Compound; System; Method; Remark; Result
NH₂ on clean α-MoO₃(010); undissociated, 0.77 molecules/nm²; r²SCAN+rVV10; -; "slab deformation energy 2.43 eV; ΔE_def of the adsorbate 0.09 eV; ΔE_int of the deformed adsorbate and slab -3.58 eV; E_ads,nl (nonlocal dispersion part of the adsorption energy) -0.15 eV; change in zero-point vibrational energy on adsorption 0.28 eV; highest adsorbate harmonic frequency 3508 cm⁻¹"
NH₃ on the (0001) face of hydroxylated hexagonal La₂O₃ with 10.0 OH/nm²; undissociated, 0.83 molecules/nm²; r²SCAN+rVV10; "one of several forms of this termination; the surface is metastable, as it has a lower form; a bond of the surface opens"; "slab deformation energy 0.20 eV; ΔE_def of the adsorbate 0.01 eV; ΔE_int of the deformed adsorbate and slab -0.90 eV; E_ads,nl (nonlocal dispersion part of the adsorption energy) -0.15 eV; change in zero-point vibrational energy on adsorption 0.08 eV; highest adsorbate harmonic frequency 3578 cm⁻¹"
SnCl₄ on unpassivated NiAl(110); undissociated, 1.08 molecules/nm²; r²SCAN+rVV10; "partly dissociated, with a bond stretched by over 18%; at best metastable, as a reacted form is lower in r2SCAN+rVV10"; "slab deformation energy 0.35 eV; ΔE_def of the adsorbate 5.74 eV; ΔE_int of the deformed adsorbate and slab -9.20 eV; E_ads,nl (nonlocal dispersion part of the adsorption energy) -0.62 eV; change in zero-point vibrational energy on adsorption -0.02 eV; highest adsorbate harmonic frequency 377 cm⁻¹"
MeSO3H adsorbed on amorphous SiO2 with 2.1 OSiMe3 and 2.1 OH per nm²; coverage 0.69 per nm², intact; r²SCAN+rVV10; "distant slab atoms move, so it may depend on the cell's size; one small patch, and a learned potential made the glass; the surface is metastable, as it has a lower form"; "slab deformation energy 0.21 eV; ΔE_def of the adsorbate 0.06 eV; ΔE_int of the deformed adsorbate and slab -1.24 eV; E_ads,nl (nonlocal dispersion part of the adsorption energy) -0.32 eV"
SiMe3F adsorbed on fluorinated monoclinic HfO2(-111), with 18.3 F per nm²; coverage 0.76 per nm², intact; r²SCAN+rVV10; "the surface is metastable, as it has a lower form; a bond of the surface opens"; "slab deformation energy 0.46 eV; ΔE_def of the adsorbate 0.15 eV; ΔE_int of the deformed adsorbate and slab -1.74 eV; E_ads,nl (nonlocal dispersion part of the adsorption energy) -0.40 eV"
SiMe3(OH) adsorbed on Si(111), with one H on each top Si atom; undissociated, 0.87 molecules/nm²; r²SCAN+rVV10; -; "slab deformation energy 0.00 eV; ΔE_def of the adsorbate 0.00 eV; ΔE_int of the deformed adsorbate and slab -0.27 eV; E_ads,nl (nonlocal dispersion part of the adsorption energy) -0.21 eV"
atomic H adsorbed on Si0.5Ge0.5(100)-(2×1), with one H on each dimer atom; surface concentration 0.82E14 cm-2; r²SCAN+rVV10; "one random arrangement of the alloy; a bond of the surface opens"; "slab deformation energy 2.30 eV; ΔE_int of the deformed adsorbate and slab -3.78 eV; E_ads,nl (nonlocal dispersion part of the adsorption energy) -0.03 eV; change in zero-point vibrational energy on adsorption 0.21 eV; highest adsorbate harmonic frequency 2131 cm⁻¹"
SiCl4 adsorbed on GaN(10-10), with one F on each top Ga and one H on each top N; coverage 1.01 per nm², intact; r²SCAN+rVV10; at best metastable, as a reacted form is lower in r2SCAN+rVV10; "slab deformation energy 0.01 eV; ΔE_def of the adsorbate 0.01 eV; ΔE_int of the deformed adsorbate and slab -0.53 eV; E_ads,nl (nonlocal dispersion part of the adsorption energy) -0.33 eV; change in zero-point vibrational energy on adsorption 0.01 eV; highest adsorbate harmonic frequency 621 cm⁻¹"
SiH2(NEt2)2 adsorbed on β-Si3N4(0001) with 6.0 OH and 6.0 NH per nm²; undissociated, 0.67 molecules/nm²; r²SCAN+rVV10; the surface is metastable, as it has a lower form; "slab deformation energy 0.30 eV; ΔE_def of the adsorbate 0.19 eV; ΔE_int of the deformed adsorbate and slab -1.37 eV; E_ads,nl (nonlocal dispersion part of the adsorption energy) -0.53 eV"
adsorption structure of SiF₄ on unterminated cubic TaN(100), distorted; undissociated, 0.65 molecules/nm²; r²SCAN+rVV10; "partly dissociated, with a bond stretched by over 18%; the thin slab distorts; the surface is metastable, as it has a lower form"; "slab deformation energy 0.55 eV; ΔE_def of the adsorbate 6.05 eV; ΔE_int of the deformed adsorbate and slab -8.59 eV; E_ads,nl (nonlocal dispersion part of the adsorption energy) -0.40 eV; change in zero-point vibrational energy on adsorption -0.02 eV; highest adsorbate harmonic frequency 869 cm⁻¹"
AlEt3 adsorbed on fluorinated α-Al2O3(0001), with 15.3 bridging F per nm²; undissociated, 0.73 molecules/nm²; r²SCAN+rVV10; -; "slab deformation energy 0.01 eV; ΔE_def of the adsorbate 0.01 eV; ΔE_int of the deformed adsorbate and slab -0.59 eV; E_ads,nl (nonlocal dispersion part of the adsorption energy) -0.43 eV"
HfCl4 adsorbed on fluorinated rutile SnO2(110), with 4.7 terminal F and 4.7 bridging F per nm²; coverage 0.78 per nm², intact; r²SCAN+rVV10; "partly dissociated, with a bond stretched by over 18%; a bond of the surface opens"; "slab deformation energy 2.88 eV; ΔE_def of the adsorbate 2.17 eV; ΔE_int of the deformed adsorbate and slab -6.48 eV; E_ads,nl (nonlocal dispersion part of the adsorption energy) -0.49 eV; change in zero-point vibrational energy on adsorption 0.03 eV; highest adsorbate harmonic frequency 380 cm⁻¹"